compound; symmetry; method; result; experiment
rhombohedral Ca2CrOsO6; R-3; r²SCAN+rVV10; formation energy -2.47 eV per atom; -
rhombohedral LaLuO3; R-3; r²SCANh; formation energy -3.73 eV per atom; -
rhombohedral Th2Fe15Al2; R-3m; r²SCAN; atomic volume 14.3 Å³ per atom; -
monoclinic Zr2Te3Cl4; Cm; r²SCAN+rVV10; "ρ_calc 4.62 g/cm3; energy above the convex hull of competing phases 29 meV per atom; cohesive energy 4.29 eV per atom"; -
tetragonal Tl2BeCl4; I-42m; r²SCAN+rVV10; "ρ_calc 4.95 g/cm3; cohesive energy 3.39 eV per atom"; -
monoclinic Ni5O8; C2/c; r²SCAN+U; atomic volume 10.1 Å³ per atom; -
BaIn2As2; P63/mmc; PBE; atomic volume 31.1 Å³ per atom; -
tetragonal SrCu2O2; I41/amd; r²SCAN+rVV10; "shear modulus μ 30 GPa; tensile modulus 82 GPa"; -
Ba2SrCa4Hg; P4/mmm; r²SCAN; calculated band gap E_g 0.00 eV; -
AgPdCrF6; P42nm; r²SCAN+U; total magnetic moment per atom 0.00 μB/atom; -
monoclinic Li5Cr2H13; C2/m; r²SCAN; atomic volume 7.5 Å³ per atom; -
tetragonal YIr2Be2; I4/mmm; r²SCAN; atomic volume 15.1 Å³ per atom; -
L12 Ni3Si; -; BEEF-vdW; formation energy -0.42 eV per atom; formation enthalpy -35.5 kcal/mol (298 K)
CuMn2F6; P2/c; r²SCAN+U; "ρ_calc 4.07 g/cm3; energy above the convex hull of competing phases 39 meV per atom"; -
tetragonal Ba2BiF; I-42d; r²SCAN; atomic volume 35.1 Å³ per atom; -
tetragonal Nb4Co5Sb5; I-4; r²SCAN; "ρ_calc 8.32 g/cm3; energy above the convex hull of competing phases -145 meV per atom; cohesive energy 4.80 eV per atom"; -